Simulation summary

BeLiAs (#129), biaxially strained by +0.75% in the (110) plane by PBEsol+D3(BJ) → energy relative to the unstrained cell 0.448 meV/atom, mean in-plane stress, positive in tension 0.689 GPa
D019 SnV3 by r²SCAN → density of states within about 0.2 eV of the Fermi level 1.161 states/eV per atom